formula & case & theory & remark & ¹⁷O quadrupole coupling C_Q (eQV_zz/h) [MHz] & electric field gradient asymmetry parameter \\
\hline
amorphous InGaZnO4 of low density (5.24 g/cm³) & O atom (bonded to 2 Ga and 1 Zn; 2.93 Å from the defect) at an O vacancy holding one H (charge +1; as H on metal; the missing O was bonded to 2 Ga and 1 Zn; nearest metals Ga at 1.8 Å, Ga at 1.9 Å, Zn at 2.6 Å, Zn at 3.0 Å and Zn at 3.2 Å) & r2SCAN meta-GGA & such values missed their lab check; a learned potential made the glass & 5.07 & 0.77 \\